DFT results

formula & symmetry & case & theory & result \\
\hline
Ta$_2$CN & No. 189 & m/n superlattice, m = 2, n = 2 & r2SCAN & DOS within ~0.4 eV of E$_F$ 0.276 states/eV per atom \\
FeCoPtNi & Pmmm & - & PBE & DOS within ~0.4 eV of E$_F$ 0.826 states/eV per atom; spin polarization near the Fermi level -46.35 %; highest spin moment of any atom 2.916 μ_B \\
SrPd$_2$AsSb & No. 107 & - & PBEsol & DOS within ~0.4 eV of E$_F$ 0.423 states/eV per atom \\
Ag2AuAs & Cmcm & - & r2SCAN & DOS within ~0.4 eV of E$_F$ 0.104 states/eV per atom \\